DFT results

We ran r2SCAN+rVV10 on (Nb, Li)-codoped rock-salt MgO (2 Nb and 6 Li replacing Mg, 16 formula units) (lowest arrangement found, stress-free, space group Fmmm) (remark: not checked against measurements) and found that its effective coordination number (ECoN) of Li is 5.3, its maximum Li displacement from the ideal position is 0.21 angstrom, its average Nb bond length is 1.960 angstrom, its shortest Nb bond length is 1.904 angstrom, its effective coordination number (ECoN) of Nb is 5.1 and its maximum Nb displacement from the ideal position is 0.22 angstrom.